DFT results

InGaZnO₄ quenched into the amorphous state at 270 K ps⁻¹, O atom (bonded to 1 In and 2 Ga; 3.10 Å from the defect) at an O vacancy (charge 0; the missing O was bonded to 2 Ga and 1 Zn; nearest metals Zn at 1.6 Å, Ga at 1.8 Å, Ga at 1.8 Å, Zn at 3.2 Å and In at 3.4 Å)
functional: HSE06 on r²SCAN geometries
remark: such values missed their lab check; a learned potential made the glass
NQCC C_Q for ¹⁷O: 5.94 MHz

a-In–Ga–Zn–O with cation ratio In:Ga:Zn = 2:2:1, O atom (bonded to 2 In, 1 Ga and 1 Zn; 3.38 Å from the defect) at interstitial H (charge -1; as H on metal; nearest metals Ga at 1.6 Å, In at 2.7 Å, Zn at 2.8 Å, In at 3.1 Å and Ga at 3.5 Å)
functional: r2SCAN
remark: such values missed their lab check; a learned potential made the glass; usually not the lowest form at this charge; includes a lasting rearrangement of the glass
NQCC C_Q for ¹⁷O: -2.52 MHz
quadrupolar asymmetry parameter η_Q: 0.74

amorphous In-Ga-Zn oxide (In:Ga:Zn = 2:3:1), O atom (bonded to 1 In, 2 Ga and 1 Zn at 1.90 to 2.50 Å), defect-free, quenched sample 1
functional: LAK on r²SCAN geometries
remark: such values missed their lab check; a learned potential made the glass
NQCC C_Q for ¹⁷O: 3.23 MHz

a-In–Ga–Zn–O with cation ratio In:Ga:Zn = 1:1:2, O atom (bonded to 1 In, 1 Ga and 2 Zn; to 1 In, 1 Ga and 1 Zn without the defect; 3.74 Å from the defect) at an O vacancy holding two H (charge 0; as two H on metals; the missing O was bonded to 2 In and 2 Zn; nearest metals Zn at 2.1 Å, Zn at 2.2 Å, In at 2.2 Å, In at 2.5 Å and Zn at 3.5 Å)
functional: r2SCAN
remark: such values missed their lab check; a learned potential made the glass; the sign means little, as η is near 1
NQCC C_Q for ¹⁷O: 2.67 MHz
quadrupolar asymmetry parameter η_Q: 0.96

a-Ga-Zn-O (cation ratio Ga:Zn = 1:2), O atom (bonded to 1 Ga and 2 Zn; 2.59 Å from the defect) at interstitial H (charge -1; as H on metal; nearest metals Ga at 1.5 Å, Zn at 2.2 Å, Zn at 2.3 Å, Zn at 2.9 Å and Zn at 3.4 Å)
functional: LAK on r²SCAN geometries
remark: such values missed their lab check; a learned potential made the glass; usually not the lowest form at this charge
NQCC C_Q for ¹⁷O: 4.14 MHz

a-In-Zn-O (cation ratio In:Zn = 1:1), O atom (bonded to 4 Zn; to 1 In and 3 Zn without the defect; 2.85 Å from the defect) at interstitial H (charge -1; as a hydroxyl; nearest metals Zn at 2.4 Å, Zn at 2.6 Å, Zn at 2.7 Å, Zn at 2.7 Å and Zn at 2.9 Å)
functional: LAK on r²SCAN geometries
remark: such values missed their lab check; a learned potential made the glass; it may ionize in a larger cell; metals trap two of the electrons, and in HSE06 such forms are almost never as stable as charge +1; includes a lasting rearrangement of the glass
NQCC C_Q for ¹⁷O: 1.82 MHz

a-In-Zn-O (cation ratio In:Zn = 2:1), O atom (bonded to 2 In and 1 Zn; 3.09 Å from the defect) at an O vacancy holding one H (charge -1; as H on metal; the missing O was bonded to 3 In; nearest metals In at 2.0 Å, In at 2.0 Å, In at 2.2 Å, In at 3.3 Å and In at 3.8 Å)
functional: HSE06 on r²SCAN geometries
remark: such values missed their lab check; a learned potential made the glass; the structure isn't a minimum in HSE06; it may ionize in a larger cell; metals trap two of the electrons, and in HSE06 such forms are almost never as stable as charge +1; includes a lasting rearrangement of the glass
NQCC C_Q for ¹⁷O: 4.48 MHz

a-In-Ga-O (cation ratio In:Ga = 1:2), O atom (bonded to 2 In and 1 Ga; 3.87 Å from the defect) at an O vacancy (charge +2; the missing O was bonded to 1 In and 2 Ga; nearest metals In at 1.9 Å, Ga at 2.0 Å, Ga at 2.1 Å, In at 3.3 Å and In at 3.4 Å)
functional: r2SCAN
remark: such values missed their lab check; a learned potential made the glass; includes a lasting rearrangement of the glass
NQCC C_Q for ¹⁷O: 5.07 MHz
quadrupolar asymmetry parameter η_Q: 0.69

a-In–Ga–Zn–O with cation ratio In:Ga:Zn = 4:2:3, O atom (bonded to 2 In and 2 Zn; 3.18 Å from the defect) at an O vacancy (charge +2; the missing O was bonded to 2 In, 1 Ga and 1 Zn; nearest metals Zn at 1.8 Å, Ga at 2.5 Å, In at 2.6 Å, In at 2.7 Å and Zn at 3.5 Å)
functional: HSE06 on r²SCAN geometries
remark: such values missed their lab check; a learned potential made the glass; the structure isn't a minimum in HSE06
NQCC C_Q for ¹⁷O: -4.40 MHz

a-In–Ga–Zn–O with cation ratio In:Ga:Zn = 3:1:2, O atom (bonded to 2 In and 1 Ga at 1.85 to 2.07 Å), defect-free quenched configuration #5
functional: LAK on r²SCAN geometries
remark: such values missed their lab check; a learned potential made the glass
NQCC C_Q for ¹⁷O: 4.23 MHz

a-In–Ga–Zn–O with cation ratio In:Ga:Zn = 1:3:6, O atom (bonded to 1 In, 1 Ga and 2 Zn; 3.95 Å from the defect) at interstitial H (charge -1; as a hydroxyl; nearest metals Ga at 2.3 Å, Zn at 2.4 Å, Zn at 2.5 Å, Zn at 2.6 Å and Zn at 2.6 Å)
functional: r2SCAN
remark: such values missed their lab check; a learned potential made the glass; metals trap two of the electrons, and in HSE06 such forms are almost never as stable as charge +1; includes a lasting rearrangement of the glass
NQCC C_Q for ¹⁷O: -2.64 MHz
quadrupolar asymmetry parameter η_Q: 0.87

a-In–Ga–Zn–O with cation ratio In:Ga:Zn = 1:4:1, O atom (bonded to 1 In and 2 Ga at 1.83 to 2.14 Å) (the highest in coupling of 3 such), defect-free quenched configuration #2
functional: LAK on r²SCAN geometries
remark: such values missed their lab check; a learned potential made the glass
NQCC C_Q for ¹⁷O: 6.02 MHz

a-In–Ga–Zn–O with cation ratio In:Ga:Zn = 5:1:3, O atom (bonded to 2 In, 1 Ga and 1 Zn; 2.82 Å from the defect) at an O vacancy holding two H (charge +2; as one H on metal and a hydroxyl; the missing O was bonded to 3 In and 1 Ga; nearest metals Ga at 1.8 Å, In at 2.3 Å, In at 2.3 Å, In at 2.3 Å and In at 3.5 Å)
functional: r2SCAN
remark: such values missed their lab check; a learned potential made the glass
NQCC C_Q for ¹⁷O: 2.29 MHz
quadrupolar asymmetry parameter η_Q: 0.41

a-In–Ga–Zn–O with cation ratio In:Ga:Zn = 2:1:2, O atom (bonded to 1 In and 3 Zn; 3.74 Å from the defect) at interstitial H (charge -1; as a hydroxyl; nearest metals Zn at 2.4 Å, Zn at 2.4 Å, Zn at 2.6 Å, In at 2.9 Å and In at 3.0 Å)
functional: HSE06 on r²SCAN geometries
remark: such values missed their lab check; a learned potential made the glass; it may ionize in a larger cell; metals trap two of the electrons, and in HSE06 such forms are almost never as stable as charge +1; includes a lasting rearrangement of the glass
NQCC C_Q for ¹⁷O: -2.39 MHz

a-In–Ga–Zn–O with cation ratio In:Ga:Zn = 2:1:1, O atom (bonded to 1 In, 1 Ga and 1 Zn; 3.89 Å from the defect) at an O vacancy (charge 0; the missing O was bonded to 3 In and 1 Zn; nearest metals In at 1.8 Å, In at 2.0 Å, Zn at 2.1 Å, In at 2.6 Å and Ga at 3.3 Å)
functional: HSE06 on r²SCAN geometries
remark: such values missed their lab check; a learned potential made the glass
NQCC C_Q for ¹⁷O: 4.24 MHz

a-In-Ga-O (cation ratio In:Ga = 1:1), O atom (bonded to 2 In and 2 Ga at 1.92 to 2.28 Å), defect-free quenched configuration #1
functional: r²SCAN with semicore states
remark: such values missed their lab check; a learned potential made the glass
NQCC C_Q for ¹⁷O: -2.63 MHz